Ru(0001) with adsorbed BH3 and no other surface species or termination layer, intact molecule, surface coverage 0.99 nm^-2 by r²SCAN+rVV10 => shortest adsorbate–surface B–Ru distance 2.13 Å, shortest adsorbate–surface H–Ru distance 1.83 Å, largest B-H bond length change, adsorbed minus free molecule 0.129 Å